{"compound": "LaNiSn2", "space_group": "Cmcm", "system": "r2SCAN structure, axes a < c < b", "method": "DFT (PBEsol)", "ρ₀λ product along a (constant mean free path approximation) [×10⁻¹⁶ Ω m²]": 16.5, "b-axis ρ₀λ figure of merit in the constant-mean-free-path approximation [×10⁻¹⁶ Ω m²]": 23.8, "product of bulk resistivity and electron mean free path for current along c, with constant mean free path [×10⁻¹⁶ Ω m²]": 15.7, "resistivity scaling figure of merit ρλ (constant-λ approximation, from orientation-averaged σ) [×10⁻¹⁶ Ω m²]": 18.1}
{"compound": "Mg2Tl", "space_group": "P-62m", "system": "r2SCAN structure", "method": "hybrid DFT (HSE06)", "ρ₀λ product along a (constant mean free path approximation) [×10⁻¹⁶ Ω m²]": 20.6, "product of bulk resistivity and electron mean free path for current along c, with constant mean free path [×10⁻¹⁶ Ω m²]": 11.2, "resistivity scaling figure of merit ρλ (constant-λ approximation, from orientation-averaged σ) [×10⁻¹⁶ Ω m²]": 16.1}